DFT results

RPBE predicts that an isolated Cu adatom on Ru(0001) under 3% biaxial tensile strain (remark: the same calculation in r2SCAN+rVV10 missed its lab check on metal adatoms) has an energy of adsorption from the free atom (negative for stable adsorption) of -2.821 eV.